- bond scission of adsorbed CH3OH that gives CH3O* and H* on ruthenium (10-11): harmonic transition-state theory on RPBE//rev-vdW-DF2 200 °C forward rate constant, log10(k/s⁻¹) 7.0, 300 °C forward rate constant, log10(k/s⁻¹) 8.0, 400 °C forward rate constant, log10(k/s⁻¹) 8.7, log10(k_rev/s⁻¹) at 300 °C, per site at unit coverages 1.7, common logarithm of the reaction probability per molecule striking the surface from the gas at 300 °C -6.5
- breakdown of CCHCC already adsorbed on molybdenum (110) into CHC* and C2*: harmonic transition-state theory on RPBE//rev-vdW-DF2 200 °C forward rate constant, log10(k/s⁻¹) 9.2, 300 °C forward rate constant, log10(k/s⁻¹) 9.8, 400 °C forward rate constant, log10(k/s⁻¹) 10.3, log10(k_rev/s⁻¹) at 300 °C, per site at unit coverages 0.9